DFT results

With PBEsol, we obtain for As substituting for Ge in ScGe (space group Cmcm) (7.14% As) a mean density of states in a window of roughly ±0.4 eV centred on E$_{F}$ of 0.496 states/eV per atom.

With r²SCAN, we obtain for As substituting for Sn in Y2ZnSn (space group P-1) (1 in 8) a mean density of states in a window of roughly ±0.4 eV centred on E$_{F}$ of 0.800 states/eV per atom.

Calculations on ScAl2Si (space group P4/mmm) with LDA yield a mean density of states in a window of roughly ±0.4 eV centred on E$_{F}$ of 0.401 states/eV per atom.

With PBEsol, we obtain for Ti$_{3}$Co$_{4}$Al (space group #123) a mean density of states in a window of roughly ±0.4 eV centred on E$_{F}$ of 0.875 states/eV per atom, a DOS spin polarization near E$_{F}$ of 19.11 % and a highest spin magnetic moment among all atomic sites of 0.698 Bohr magnetons.